Formula & Space group & Case & Functional & Remark & ¹⁷⁷Hf isotropic hyperfine parameter a$_{iso}$ [MHz] & b(¹⁷⁷Hf) in A∥ = a + 2b [MHz] \\
\hline
monoclinic HfO$_{2}$ & #14 & oxygen divacancy, charge +1, spin 1/2, on the O site with 4 Hf at a mean 2.20 Å and the O site with 3 Hf at a mean 2.08 Å, about C1 symmetry, nucleus: Hf with 6 O at 2.04 to 2.22 Å, 6.28 Å from the atom with the most spin & DD-PBE0 on HSE06 geometries & hardly checked against measurements for such a metal; the orbital term is left out, and may be large; the isotropic part lacks core polarization & 45.8 & 4.74 \\